DFT results

* triclinic C₆H₇CdI₂NO in P-1: r2SCAN+rVV10 effective mass of holes at 22° to the ac-plane normal 0.84 mₑ, hole effective mass at 8° from [1−11] 5.5 mₑ, hole effective mass at 16° from [10−1] 40 mₑ